Calculations on tetragonal FeCu4Ni4 [I4/mmm, no. 139] with PET-OMat-S (machine-learned potential) (remark: without LO-TO splitting) yield a highest phonon wavenumber at q = 0 (without LO–TO splitting) of 251 cm-1. Calculations on In7NP3As3 [R3m] with SevenNet-0 (machine-learned potential) (remark: without LO-TO splitting) yield a highest phonon wavenumber at q = 0 (without LO–TO splitting) of 465 cm-1. Calculations on FePd [R-3m] with MEAM (force field) (remark: without LO-TO splitting) yield a highest phonon wavenumber at q = 0 (without LO–TO splitting) of 172 cm-1. With MACE-MPA-0 (machine-learned potential), we obtain for cubic Mn6RuPd [Pm-3, no. 200] (remark: not the ground state; without LO-TO splitting) a highest phonon wavenumber at q = 0 (without LO–TO splitting) of 235 cm-1. Calculations on hexagonal LaSeH [P-6m2, no. 187] with WC (remark: without LO-TO splitting) yield a highest phonon wavenumber at q = 0 (without LO–TO splitting) of 1043 cm-1. Calculations on trigonal CoNi3Fe2 [P3m1, no. 156] with MACE-MPA-0 (machine-learned potential) (remark: without LO-TO splitting) yield a highest phonon wavenumber at q = 0 (without LO–TO splitting) of 271 cm-1. With DFT (PBEsol), we obtain for rhombohedral CrCoF6 [R-3, no. 148] (remark: without LO-TO splitting) a highest phonon wavenumber at q = 0 (without LO–TO splitting) of 541 cm-1. With DFT (PBEsol), we obtain for trigonal NaSr3Ta2O9 [P-3m1, no. 164] (remark: without LO-TO splitting) a highest phonon wavenumber at q = 0 (without LO–TO splitting) of 852 cm-1. Calculations on rhombohedral MnIr2In4 [R-3m, no. 166] with MACE-MPA-0 (machine-learned potential) (remark: not the ground state; without LO-TO splitting) yield a highest phonon wavenumber at q = 0 (without LO–TO splitting) of 168 cm-1. With EAM (force field), we obtain for tetragonal Co5PtCu [I4mm, no. 107] (remark: without LO-TO splitting) a highest phonon wavenumber at q = 0 (without LO–TO splitting) of 301 cm-1. With DFT (PBEsol), we obtain for tetragonal Hf2CoRh [P4/mmm, no. 123] (remark: without LO-TO splitting) a highest phonon wavenumber at q = 0 (without LO–TO splitting) of 172 cm-1. Calculations on MnRu [Pm-3m] (on the lattice of MnFe) with PET-OMat-S (machine-learned potential) (remark: without LO-TO splitting) yield a highest phonon wavenumber at q = 0 (without LO–TO splitting) of 303 cm-1. Calculations on PbSn2Mg2Te5 [I4mm] with PET-OMat-S (machine-learned potential) (remark: without LO-TO splitting) yield a highest phonon wavenumber at q = 0 (without LO–TO splitting) of 204 cm-1. With EAM (force field), we obtain for orthorhombic Ni2AgAl5 [Imm2, no. 44] (remark: doubtful: it relaxed to a cell whose proportions differ from the given one's by over 8%; without LO-TO splitting) a highest phonon wavenumber at q = 0 (without LO–TO splitting) of 296 cm-1. With PET-OMat-S (machine-learned potential), we obtain for cubic NbCo4Pt [F-43m, no. 216] (remark: without LO-TO splitting) a highest phonon wavenumber at q = 0 (without LO–TO splitting) of 346 cm-1. With hybrid DFT (HSE06), we obtain for tetragonal Au4SnSb [P4mm, no. 99] (remark: without LO-TO splitting) a highest phonon wavenumber at q = 0 (without LO–TO splitting) of 156 cm-1. Calculations on Sc2InS [R-3m] with hybrid DFT (HSE06) (remark: without LO-TO splitting) yield a highest phonon wavenumber at q = 0 (without LO–TO splitting) of 365 cm-1. With DFT (r2SCAN), we obtain for WPdSi [Pnma] (remark: doubtful: it relaxed to a cell whose proportions differ from the given one's by over 8%; without LO-TO splitting) a highest phonon wavenumber at q = 0 (without LO–TO splitting) of 424 cm-1. Calculations on monoclinic Ti2ZrMoTe8 [P2/m, no. 10] with rVV10 (remark: without LO-TO splitting) yield a highest phonon wavenumber at q = 0 (without LO–TO splitting) of 250 cm-1. With PET-MAD-S 1.6 (machine-learned potential), we obtain for orthorhombic Cd5Zn2Se3Te4 [Imm2, no. 44] (remark: without LO-TO splitting) a highest phonon wavenumber at q = 0 (without LO–TO splitting) of 158 cm-1. With DFT (PBEsol), we obtain for tetragonal LiAuAl2Se4 [I-42m, no. 121] (remark: without LO-TO splitting) a highest phonon wavenumber at q = 0 (without LO–TO splitting) of 404 cm-1. Calculations on rhombohedral double perovskite Ba2BiTaO6 (at 6 GPa) with DFT (PBEsol) (remark: without LO-TO splitting) yield a highest phonon wavenumber at q = 0 (without LO–TO splitting) of 798 cm-1. With rVV10, we obtain for monoclinic C28H32ZnO9 [C2, no. 5] (remark: doubtful: the cell isn't fully relaxed; without LO-TO splitting) a highest phonon wavenumber at q = 0 (without LO–TO splitting) of 3406 cm-1. With MACE-MPA-0 (machine-learned potential), we obtain for tetragonal NbPd9Au2 [I4/mmm, no. 139] (remark: without LO-TO splitting) a highest phonon wavenumber at q = 0 (without LO–TO splitting) of 203 cm-1. With PET-OMAD-S (machine-learned potential), we obtain for rhombohedral SnCd6S3Se4 [R3m, no. 160] (remark: without LO-TO splitting) a highest phonon wavenumber at q = 0 (without LO–TO splitting) of 237 cm-1. Calculations on orthorhombic C8H4Cr2Se8P2 [Cmce, no. 64] with LDA+U (remark: without LO-TO splitting) yield a highest phonon wavenumber at q = 0 (without LO–TO splitting) of 2333 cm-1. Calculations on tetragonal BaCdO2 [P4/mmm, no. 123] with HISS (remark: without LO-TO splitting) yield a highest phonon wavenumber at q = 0 (without LO–TO splitting) of 421 cm-1. With PET-OMat-S (machine-learned potential), we obtain for tetragonal Al7N2P5 [I-4m2, no. 119] (remark: without LO-TO splitting) a highest phonon wavenumber at q = 0 (without LO–TO splitting) of 566 cm-1. Calculations on Sr3GeS [Pm-3m] with MACE-MPA-0 (machine-learned potential) (remark: without LO-TO splitting) yield a highest phonon wavenumber at q = 0 (without LO–TO splitting) of 256 cm-1. With SevenNet-l3i5 (machine-learned potential), we obtain for monoclinic Cu2AgSn6 [C2/m, no. 12] (remark: without LO-TO splitting) a highest phonon wavenumber at q = 0 (without LO–TO splitting) of 136 cm-1. With MACE-MPA-0 (machine-learned potential), we obtain for monoclinic Mn4Pd8MgGaBi2 [C2/m, no. 12] (remark: without LO-TO splitting) a highest phonon wavenumber at q = 0 (without LO–TO splitting) of 270 cm-1. With DFT (PBEsol), we obtain for MgCo2Pb [P4/mmm] (remark: without LO-TO splitting) a highest phonon wavenumber at q = 0 (without LO–TO splitting) of 309 cm-1.